## hexagonal SrCaCu4Al6 [P6/mmm, #191]
DFT (PBEsol) results
energy of mixing from SrCu2Al3 and CaCu2Al3 in the P6/mmm structure: 2.132 meV/atom